DFT results

orthorhombic La₃Mg₄Rh₄ [#71] by r2SCAN -> electrons per atom (filled shells, La 5d) 2.3, band centre from the Fermi level (filled shells, La 5d) -2.32 eV, electrons per atom (filled shells, La 4f) 0.2, band centre from the Fermi level (filled shells, La 4f) -1.69 eV, electrons per atom (filled shells, Rh 4d) 8.7, band centre from the Fermi level (filled shells, Rh 4d) -2.12 eV
tetragonal Ti₅Ga₂Ge [#140] by r2SCAN -> electrons per atom (filled shells, Ge 4s) 1.4, band centre from the Fermi level (filled shells, Ge 4s) -9.16 eV, electrons per atom (filled shells, Ge 4p) 3.3, band centre from the Fermi level (filled shells, Ge 4p) -3.03 eV
orthorhombic NiIrSn₂ [#51] by r2SCAN -> electrons per atom (filled shells, Sn 5p) 2.6, band centre from the Fermi level (filled shells, Sn 5p) -3.47 eV
rhombohedral HfGe(BO₃)₂ [#148] by r2SCAN -> electrons per atom (filled shells, B 2p) 1.0, band centre from the valence band top (filled shells, B 2p) -5.48 eV, electrons per atom (filled shells, O 2p) 4.9, band centre from the valence band top (filled shells, O 2p) -3.86 eV
Ba2AuZnGe2 [P-6m2] by r2SCAN -> electrons per atom (filled shells, Ba 5p) 6.0, band centre from the Fermi level (filled shells, Ba 5p) -13.49 eV, electrons per atom (filled shells, Au 5d) 9.7, band centre from the Fermi level (filled shells, Au 5d) -4.64 eV, electrons per atom (filled shells, Zn 3d) 10, band centre from the Fermi level (filled shells, Zn 3d) -7.15 eV
monoclinic Cd₂Sb₃I [#15] by r2SCAN+rVV10 -> electrons per atom (filled shells, Cd 4d) 10, band centre from the valence band top (filled shells, Cd 4d) -8.48 eV, electrons per atom (filled shells, Sb 5s) 1.8, band centre from the valence band top (filled shells, Sb 5s) -8.82 eV, electrons per atom (filled shells, Sb 5p) 3.6, band centre from the valence band top (filled shells, Sb 5p) -2.18 eV
monoclinic Tl₂Ba₂AgO₆ [#12] by r2SCAN -> electrons per atom (filled shells, Tl 6s) 1.0, band centre from the Fermi level (filled shells, Tl 6s) -7.08 eV, electrons per atom (filled shells, Tl 6p) 0.7, band centre from the Fermi level (filled shells, Tl 6p) -4.49 eV, electrons per atom (filled shells, Ag 4d) 9.3, band centre from the Fermi level (filled shells, Ag 4d) -4.44 eV
triclinic C₁₁H₉FN₂O₅ [#2] by r2SCAN+rVV10 -> electrons per atom (filled shells, N 2p) 3.4, band centre from the valence band top (filled shells, N 2p) -6.01 eV, electrons per atom (filled shells, F 2p) 5.2, band centre from the valence band top (filled shells, F 2p) -6.08 eV
tetragonal Ti₈PdSi₂Sb₄ [#121] by r2SCAN -> electrons per atom (filled shells, Sb 5s) 1.5, band centre from the Fermi level (filled shells, Sb 5s) -10.18 eV, electrons per atom (filled shells, Sb 5p) 3.7, band centre from the Fermi level (filled shells, Sb 5p) -3.55 eV
Cs2LaCeS4 [P-3m1] by r2SCAN+rVV10 -> electrons per atom (filled shells, Ce 4f) 1.2, band centre from the valence band top (filled shells, Ce 4f) -0.31 eV, electrons per atom (filled shells, S 3p) 4.9, band centre from the valence band top (filled shells, S 3p) -2.94 eV
BaAgTe2Se4 [I-42m] by r2SCAN+rVV10 -> electrons per atom (filled shells, Ag 4d) 9.8, band centre from the Fermi level (filled shells, Ag 4d) -3.55 eV, electrons per atom (filled shells, Ba 5p) 6.0, band centre from the Fermi level (filled shells, Ba 5p) -12.96 eV, electrons per atom (filled shells, Te 5s) 1.9, band centre from the Fermi level (filled shells, Te 5s) -11.30 eV
orthorhombic Na₃TaSe₂S₂ [#42] by r2SCAN+rVV10 -> electrons per atom (filled shells, Ta 5d) 3.6, electrons per atom (filled shells, Se 4p) 4.8, band centre from the valence band top (filled shells, Se 4p) -1.78 eV, electrons per atom (filled shells, S 3p) 4.8, band centre from the valence band top (filled shells, S 3p) -2.25 eV
orthorhombic PdAu₂Ga₆ [#71] by r2SCAN -> electrons per atom (filled shells, Ga 4p) 2.0, band centre from the Fermi level (filled shells, Ga 4p) -3.82 eV
CsNaTiO3 [Cmcm] by r2SCAN -> electrons per atom (filled shells, Cs 5p) 5.9, band centre from the valence band top (filled shells, Cs 5p) -6.80 eV, electrons per atom (filled shells, Ti 3d) 2.1, band centre from the valence band top (filled shells, Ti 3d) -2.24 eV, electrons per atom (filled shells, O 2p) 5.0, band centre from the valence band top (filled shells, O 2p) -1.51 eV
tetragonal CsKHgO₂ [#107] by r2SCAN -> electrons per atom (filled shells, Cs 5p) 5.9, band centre from the valence band top (filled shells, Cs 5p) -7.38 eV, electrons per atom (filled shells, K 3p) 6.0, band centre from the valence band top (filled shells, K 3p) -13.34 eV, electrons per atom (filled shells, Hg 5d) 9.6, band centre from the valence band top (filled shells, Hg 5d) -6.49 eV
tetragonal NbRhPtZn [#119] by r2SCAN -> electrons per atom (filled shells, Zn 3d) 9.9, band centre from the Fermi level (filled shells, Zn 3d) -7.79 eV
tetragonal KSrF₄ [#141] by r2SCAN -> electrons per atom (filled shells, K 3p) 6.0, band centre from the Fermi level (filled shells, K 3p) -9.47 eV, electrons per atom (filled shells, F 2p) 5.6, band centre from the Fermi level (filled shells, F 2p) -1.57 eV
triclinic La₂Ti₃O₉ [#2] by r2SCAN -> electrons per atom (filled shells, La 5d) 1.1, band centre from the valence band top (filled shells, La 5d) -2.29 eV, electrons per atom (filled shells, La 4f) 0.2, band centre from the valence band top (filled shells, La 4f) -1.30 eV, electrons per atom (filled shells, Ti 3d) 2.0, band centre from the valence band top (filled shells, Ti 3d) -2.75 eV
CaRh2Zn2 [P4/mbm] by r2SCAN -> electrons per atom (filled shells, Rh 4d) 8.9, band centre from the Fermi level (filled shells, Rh 4d) -1.74 eV, electrons per atom (filled shells, Zn 3d) 10, band centre from the Fermi level (filled shells, Zn 3d) -6.88 eV
tetragonal LaTiIr₂Ga [#119] by r2SCAN -> electrons per atom (filled shells, Ir 5d) 8.0, band centre from the Fermi level (filled shells, Ir 5d) -3.06 eV, electrons per atom (filled shells, Ga 4s) 1.2, band centre from the Fermi level (filled shells, Ga 4s) -7.32 eV, electrons per atom (filled shells, Ga 4p) 2.2, band centre from the Fermi level (filled shells, Ga 4p) -3.55 eV
antiperovskite Mn₃IrN by r2SCAN -> electrons per atom (filled shells, Mn 3d) 5.5, band centre from the Fermi level (filled shells, Mn 3d) -3.12 eV, electrons per atom (filled shells, Ir 5d) 8.2, band centre from the Fermi level (filled shells, Ir 5d) -2.53 eV, electrons per atom (filled shells, N 2p) 4.4, band centre from the Fermi level (filled shells, N 2p) -6.27 eV
orthorhombic BaRh₂Sn₃ [#63] by r2SCAN -> electrons per atom (filled shells, Sn 5p) 2.8, band centre from the Fermi level (filled shells, Sn 5p) -3.42 eV
cubic HfIrPdZn [#216] by r2SCAN -> electrons per atom (filled shells, Hf 5d) 3.0, band centre from the Fermi level (filled shells, Hf 5d) -3.41 eV, electrons per atom (filled shells, Ir 5d) 8.2, band centre from the Fermi level (filled shells, Ir 5d) -2.97 eV, electrons per atom (filled shells, Pd 4d) 9.3, band centre from the Fermi level (filled shells, Pd 4d) -3.89 eV
rhombohedral Sc₂Pd₆Ga [#166] by r2SCAN -> electrons per atom (filled shells, Sc 3d) 1.6, band centre from the Fermi level (filled shells, Sc 3d) -2.52 eV, electrons per atom (filled shells, Pd 4d) 9.3, band centre from the Fermi level (filled shells, Pd 4d) -3.17 eV, electrons per atom (filled shells, Ga 4s) 1.2, band centre from the Fermi level (filled shells, Ga 4s) -7.42 eV
orthorhombic ordered Cs₀.₇₅Na₀.₂₅Ge [#63] by r2SCAN -> electrons per atom (filled shells, Cs 5p) 5.9, band centre from the valence band top (filled shells, Cs 5p) -9.75 eV, electrons per atom (filled shells, Ge 4s) 1.6, band centre from the valence band top (filled shells, Ge 4s) -6.84 eV, electrons per atom (filled shells, Ge 4p) 3.0, band centre from the valence band top (filled shells, Ge 4p) -1.44 eV
cubic CrMnCoGa [#216] by r2SCAN -> electrons per atom (filled shells, Cr 3d) 5.1, band centre from the Fermi level (filled shells, Cr 3d) -2.37 eV, electrons per atom (filled shells, Mn 3d) 5.6, band centre from the Fermi level (filled shells, Mn 3d) -2.61 eV, electrons per atom (filled shells, Co 3d) 7.9, band centre from the Fermi level (filled shells, Co 3d) -1.85 eV
monoclinic ordered In₀.₅Al₀.₅F₂ [#12] by r2SCAN+rVV10 -> electrons per atom (filled shells, In 5s) 1.6, band centre from the valence band top (filled shells, In 5s) -2.61 eV, electrons per atom (filled shells, In 5p) 0.6, band centre from the valence band top (filled shells, In 5p) -4.26 eV, electrons per atom (filled shells, Al 3p) 0.5, band centre from the valence band top (filled shells, Al 3p) -7.67 eV
monoclinic Ba₂TcF₈ [#12] by r2SCAN -> electrons per atom (filled shells, Ba 5p) 5.9, band centre from the valence band top (filled shells, Ba 5p) -10.30 eV, electrons per atom (filled shells, Tc 4d) 4.5, band centre from the valence band top (filled shells, Tc 4d) -3.29 eV, electrons per atom (filled shells, F 2p) 5.7, band centre from the valence band top (filled shells, F 2p) -3.57 eV
monoclinic Tl₃In₂Br₆ [#12] by r2SCAN+rVV10 -> electrons per atom (filled shells, Tl 6s) 1.9, band centre from the Fermi level (filled shells, Tl 6s) -5.55 eV, electrons per atom (filled shells, Tl 6p) 0.8, electrons per atom (filled shells, In 5s) 1.4, band centre from the Fermi level (filled shells, In 5s) -4.72 eV, electrons per atom (filled shells, In 5p) 1.3
Ta3Rh3Pd2 [Pmmm] by r2SCAN -> electrons per atom (filled shells, Ta 5d) 3.8, band centre from the Fermi level (filled shells, Ta 5d) -2.90 eV, electrons per atom (filled shells, Rh 4d) 8.3, band centre from the Fermi level (filled shells, Rh 4d) -3.11 eV, electrons per atom (filled shells, Pd 4d) 9.1, band centre from the Fermi level (filled shells, Pd 4d) -4.12 eV
orthorhombic TlBa₂Cu₂AmO₇ [#25] by r2SCAN+U -> electrons per atom (filled shells, O 2p) 5.0, band centre from the Fermi level (filled shells, O 2p) -3.31 eV
rhombohedral Rb₂Na₂BaSb₂ [#166] by r2SCAN+rVV10 -> electrons per atom (filled shells, Sb 5p) 4.8, band centre from the valence band top (filled shells, Sb 5p) -0.81 eV